DFT results

| crystal | case | method | remark | result |
|---|---|---|---|---|
| wurtzite CoO(0001) with 5.7 bridging OH per nm² (a model of cobalt's native oxide) | reaction O-H* + MoOF4 → O-MoF4(OH)*, 1.40 nm² cell | HSE06-D3(BJ)//r²SCAN+rVV10 | r2SCAN+rVV10 missed its lab check on barriers; a higher saddle may lie on the way; includes a rearrangement of the surface; other bonds change too | activation barrier (from the adsorbed state) 1.68 eV |
| hydroxylated monoclinic HfO2(-111), with 2.3 terminal OH and 2.3 bridging OH per nm² | reaction O-H* + MoO2Cl2 → O-MoO2Cl* + HCl, 1.31 nm² cell | optB88-vdW//r²SCAN+rVV10 | r2SCAN+rVV10 missed its lab check on barriers; a lower path may exist | activation barrier (from the adsorbed state) 0.38 eV; transition-state energy (relative to the separated reactants) -1.68 eV |
| clean Si(001)-(2×1) surface | reaction SiH4(g) → SiH3* + H* (dissociative adsorption) at the two atoms of one dimer (bare Si and bare Si), 2.36 nm² cell | rev-vdW-DF2//r²SCAN+rVV10 | r2SCAN+rVV10 missed its lab check on barriers | activation barrier (from the adsorbed state) 0.30 eV; transition-state energy (relative to the separated reactants) -0.06 eV; reverse barrier 1.93 eV |
| non-crystalline SiCN hydrogenated to 39 at.% H (cell formula Si36N22C28H54) | reaction Si-H + HF → Si-F + H2 of one molecule with one Si-H bond, at the bond with the lowest transition state found | rev-vdW-DF2 on r²SCAN+rVV10 geometries | barely checked against measurements; the glass is a bond-switching model; probably about 0.2 eV too low, to judge by coupled cluster on molecules | activation barrier (from the molecule's lowest state beside the bond) 0.87 eV |
| clean TiN (100) facet | reaction H2 → H* + H* (with one H going to the surface's N), 1.16 nm² cell | RPBE//r²SCAN+rVV10 | r2SCAN+rVV10 missed its lab check on barriers; its electronic state is in doubt | activation barrier (from the adsorbed state) 0.94 eV |
| OH-terminated α-cristobalite SiO2(101), 4.9 single SiOH/nm² | reaction O-HfCl3* + H2O2 → O-HfCl2(OOH)* + HCl (co-reactant's ligand exchange; following O-H* + HfCl4 → O-HfCl3* + HCl; the grafted Hf is bonded to one O and one OH of the surface), 1.63 nm² cell | HSE06-D3(BJ)//r²SCAN+rVV10 | r2SCAN+rVV10 missed its lab check on barriers | activation barrier (from the adsorbed state) 0.85 eV; transition-state energy (relative to the separated reactants) 0.01 eV; reverse barrier (from the adsorbed products) 0.06 eV; overall barrier (largest rise from any state to a later one, desorption included) 1.01 eV |
| clean germanium (001) 2×1 surface under an equibiaxial in-plane strain of −1.5% | reaction Si2H6(g) → SiH3* + SiH3* (dissociative adsorption; the two halves go to the two atoms of one dimer) at whichever two nearby dimer atoms give the lowest path (bare Ge and bare Ge), 2.48 nm² cell | rev-vdW-DF2//r²SCAN+rVV10 | r2SCAN+rVV10 missed its lab check on barriers | activation barrier (from the adsorbed state) 0.98 eV; transition-state energy (relative to the separated reactants) 0.57 eV; reverse barrier 2.16 eV; overall barrier (largest rise from any state to a later one) 0.98 eV |
| bare W(110) | reaction BuCCH → C6H9* + H* (by C-H scission; BuCCH = 1-hexyne), 1.13 nm² cell | rev-vdW-DF2//r²SCAN+rVV10 | r2SCAN+rVV10 missed its lab check on barriers | activation barrier (from the adsorbed state) 1.13 eV; transition-state energy (relative to the separated reactants) -3.48 eV |
| bare tetragonal W2N(001), of the β-Mo2N type | reaction MoO2Cl2 → MoO2Cl* + Cl*, 1.46 nm² cell | rev-vdW-DF2//r²SCAN+rVV10 | r2SCAN+rVV10 missed its lab check on barriers; a lower path may exist; its electronic state is in doubt; the slab has a lower form | activation barrier (from the adsorbed state) 0.46 eV; transition-state energy (relative to the separated reactants) -5.58 eV |
| a-SiN:H with 20 at.% H (Si44N62H26 model) | reaction Si-H + HF → Si-F + H2 of one molecule with one Si-H bond, at the bond with the lowest transition state found | r²SCAN+rVV10 | barely checked against measurements; the glass is a bond-switching model; probably about 0.2 eV too low, to judge by coupled cluster on molecules | activation barrier (from the molecule's lowest state beside the bond) 1.27 eV |
| hydrogen-passivated silicon (110) surface outside the reaction site | reaction SiH3CH3(g) → SiH2CH3* + H* (dissociative adsorption; SiH2CH3 goes to the Ge atom and H to the Si atom) at two bonded surface atoms (bare Si and bare Ge), 1.25 nm² cell | HSE06-D3(BJ)//r²SCAN+rVV10 with a CCSD(T) cluster correction | r2SCAN+rVV10 missed its lab check on barriers | activation barrier (from the adsorbed state) 0.60 eV; transition-state energy (relative to the separated reactants) 0.09 eV; reverse barrier 2.28 eV; overall barrier (largest rise from any state to a later one) 0.60 eV |
| amorphous TiO2 with 4.1 OH per nm² | reaction O-H* + Ru(C6H6)(chd) → O-Ru(C6H6)(chd·H)* (Ru(C6H6)(chd) = (benzene)(1,3-cyclohexadiene)ruthenium), 1.46 nm² cell | rev-vdW-DF2//r²SCAN+rVV10 | r2SCAN+rVV10 missed its lab check on barriers; a lower path may exist; one patch of a glass that a learned potential made | activation barrier (from the adsorbed state) 0.48 eV; transition-state energy (relative to the separated reactants) -0.49 eV |
| hydroxylated monoclinic ZrO2(-111) with 4.5×10¹⁴ cm⁻² bridging OH groups | reaction O-H* + ZrCp(NMe2)3 → O-Zr(C5H5)(NMe2)2* + HNMe2 (first ligand exchange), 1.33 nm² cell | r²SCAN+rVV10 | this method missed its lab check on barriers; the saddle covers only part of the step; the saddle may be that of another motion | activation barrier (from an intermediate) 0.22 eV; transition-state energy (relative to the separated reactants) -2.10 eV; reverse barrier (from the adsorbed products) 0.40 eV; overall barrier (largest rise from any state to a later one, desorption included) 0.27 eV |
| Mo(110) (clean surface) | reaction thiophene → C4H4S* (with its ring open), 1.12 nm² cell | RPBE//r²SCAN+rVV10 | r2SCAN+rVV10 missed its lab check on barriers; the saddle may be that of another motion | activation barrier (from the adsorbed state) 0.01 eV; transition-state energy (relative to the separated reactants) -1.17 eV |
| clean Si(001)-(2×1) surface | reaction Si2H6(g) → Si2H5* + H* (dissociative adsorption; Si2H5 goes to the Si atom and H to the As atom) at the two atoms of one dimer (bare Si and bare As), 2.36 nm² cell | r²SCAN+rVV10 | this method missed its lab check on barriers; a lower path may exist | activation barrier (from the adsorbed state) 1.13 eV; transition-state energy (relative to the separated reactants) 0.48 eV; overall barrier (largest rise from any state to a later one) 1.13 eV |
| Cu(111) (clean surface) | reaction SiH(NMe2)3 → Si(NMe2)3* + H* (SiH(NMe2)3 = tris(dimethylamino)silane), 0.88 nm² cell | rev-vdW-DF2//r²SCAN+rVV10 | r2SCAN+rVV10 missed its lab check on barriers | activation barrier (from the adsorbed state) 0.20 eV; transition-state energy (relative to the separated reactants) -0.55 eV |
| glassy Al2O3 | reaction Al-O + NH3 → Al-NH2 + H-O of one molecule with one Al-O bond, at one 1.77 Å bond picked as typical, with the attacked Al bonded to 4 O, and the leaving O to 3 Al at angles of 115° and 118° to the bond | PBE0-D3(BJ) on r²SCAN+rVV10 geometries | barely checked against measurements; a learned potential made the glass; other bonds change too; probably about 0.2 eV too low, to judge by coupled cluster on molecules; the search is unsure in glasses with a metal; includes the molecule's move from another atom, where it may react more easily; the attacked bond doesn't fully break; a higher saddle may lie on the way | activation barrier (from the molecule's lowest state beside the bond) 1.33 eV |
| β-Si3N4(0001) with 6.0 OH/nm² and 6.0 NH/nm² | reaction N-H* + HfI4 → N-HfI3* + HI, 1.50 nm² cell | HSE06-D3(BJ)//r²SCAN+rVV10 | r2SCAN+rVV10 missed its lab check on barriers; includes a surface proton's move; other bonds change too; the saddle may be that of another motion; the slab has a lower form | activation barrier (from the adsorbed state) 2.56 eV |
| clean Si(001)-2×1, strained by −3.0% in its plane | reaction Al (second layer) + Si (top layer) → Al (top layer) + Si (second layer) (direct exchange between the top two layers; the two bonded atoms swap places directly, with no adatom or vacancy to help), 2.22 nm² cell | HSE06-D3(BJ)//r²SCAN+rVV10 | not checked against measurements; its electronic state is in doubt; the reference surface relaxed to a lower form | activation barrier 1.22 eV; reverse barrier (from an intermediate) 1.64 eV |
| amorphous Si2N2O (1.7 NH2/nm², 3.4 OH/nm², 3.4 NH/nm²) | reaction Ru(tmm)(CO)3 → Ru(tmm)(CO)2* + CO (Ru(tmm)(CO)3 = tricarbonyl(trimethylenemethane)ruthenium), 1.18 nm² cell | optB88-vdW//r²SCAN+rVV10 | r2SCAN+rVV10 missed its lab check on barriers; its edge-sharing tetrahedra may be unusually reactive; one patch of a glass that a learned potential made; the slab has a lower form | activation barrier (from the adsorbed state) 1.60 eV; transition-state energy (relative to the separated reactants) 0.74 eV |
| Ru(0001) (clean surface) | reaction Hf(NEtMe)4 → Hf(NEtMe)3* + NEtMe* (Hf(NEtMe)4 = tetrakis(ethylmethylamido)hafnium), 1.01 nm² cell | RPBE//r²SCAN+rVV10 | r2SCAN+rVV10 missed its lab check on barriers; crowded by its periodic images | activation barrier (from the adsorbed state) 1.04 eV; transition-state energy (relative to the separated reactants) 1.92 eV |
| (10-10) surface of fluorinated wurtzite-type ZnO, 11.9 F atoms/nm² | ligand transfer F* + AlCl3 → Cl* + AlFCl2, which hands Cl to a top Zn atom (originally bonded to 4 F and 1 O), 1.34 nm² cell | r²SCAN+rVV10 | this method missed its lab check on barriers; a higher saddle may lie on the way; a lower path may exist; other bonds change too; the surface is metastable, as it has a lower form | activation barrier (from an intermediate) 0.56 eV; transition-state energy (relative to the separated reactants) -2.01 eV; reverse barrier (from an intermediate) 1.56 eV; overall barrier (largest rise from any state to a later one, desorption included) 2.80 eV |
| bare TiSi2 (C54) (001) | reaction BuPO3H2 → O2P(OH)Bu* + H* (by O-H scission; BuPO3H2 = butylphosphonic acid), 1.57 nm² cell | RPBE//r²SCAN+rVV10 | r2SCAN+rVV10 missed its lab check on barriers; the slab has a lower form | activation barrier (from the adsorbed state) 0.58 eV; transition-state energy (relative to the separated reactants) -0.43 eV |